Formula & Space group & Case & expt. & Method & Remark & Result \\
\hline
15R-SiC & R3m, No. 160 & - & static permittivity = 9.7 (15R, in the basal plane) & DFT (r2SCAN) & - & total (electronic + ionic) dielectric constant 9.9 \\
Al3Ga4InN8 & Cm, No. 8 & - & - & SevenNet-0 (machine-learned potential) & - & θ_D from the mean sound velocity 606.6 K \\
Al5Rh4Ni & P4/m, No. 83 & - & - & PET-OMat-S (machine-learned potential) & - & lowest optical phonon frequency at Γ (imaginary shown as negative) 116.3 cm⁻¹ \\
VZrS4 & P-6m2, No. 187 & ε_biax = -0.5% in the (0001) plane & - & HSE03 & - & theoretical bandgap energy 0.00 eV \\
Nb5B6 & Cmmm, No. 65 & - & - & DFT (r2SCAN) & - & density of states N(E) averaged over approximately E_F ± 0.4 eV 0.268 states/eV per atom \\
MoW2NbS8 & Pmm2, No. 25 & - & - & DFT (PBEsol) & - & density of states N(E) averaged over approximately E_F ± 0.4 eV 0.230 states/eV per atom \\
InGaN2 & P3m1 & -0.5% uniaxial strain along [11-20] & - & PBEsol+D3(BJ) & - & strain energy 0.256 meV/atom; uniaxial stress (tension positive) -0.983 GPa \\
SnSrTi2O6 & P4mm & - & - & DFT (PBEsol) & doubtful & electron effective mass m* 0.70 m0 \\